Calculated properties

Formula  System  Functional  Remark  Result
gaseous TiCl2Br  name: bromodichlorotitanium  G0W0@ωB97X-D3(BJ)//ωB97X-D3(BJ)  not checked against measurements  binding energy of occupied level 13 (counted from the highest, with levels of like energy grouped) 24.8 eV
gaseous TaCl5(NCMe)  name: (acetonitrile)pentachlorotantalum  G0W0@ωB97X-D3(BJ)//ωB97X-D3(BJ)  not checked against measurements  binding energy of occupied level 13 (counted from the highest, with levels of like energy grouped) 24.1 eV; binding energy of occupied level 14 (counted from the highest, with levels of like energy grouped) 24.6 eV; binding energy of occupied level 15 (counted from the highest, with levels of like energy grouped) 25.3 eV; binding energy of occupied level 16 (counted from the highest, with levels of like energy grouped) 26.1 eV; binding energy of occupied level 17 (counted from the highest, with levels of like energy grouped) 30.6 eV